First-principles data

When Sr2ZnO2Cl2 (C2/m, #12) is calculated with DFT (r2SCAN), the static dielectric constant is 11.

When HfRhNiZn (I-4m2) is calculated with DFT-PBEsol, the bulk modulus is 186 GPa.